Calculated properties

Compound, System, Method, Remark, Log10 of the uptake rate on W(110) over that on SiO2 (150 °C), Log10 of the uptake rate on W(110) over that on SiO2 (250 °C), Log10 of the uptake rate on W(110) over that on SiO2 (350 °C)
clean W(110) vs. amorphous SiO2 with 4.1 OH/nm², "initial uptake of (cyclopentadienyl)tris(dimethylamido)hafnium after the inhibitor trimethoxy(phenyl)silane (100 Pa; a full layer wherever it stays), p_precursor = 10 Pa", transition-state theory on r2SCAN+rVV10 (no better than guessing on published processes), "this method missed its lab check on sticking probabilities; first steps on ideal surfaces, not a film's selectivity; one patch of a glass that a learned potential made; the slab has a lower form; this approach missed its lab check on selectivity; uptake on W(110) is rough", -5.9, -6.9, -7.5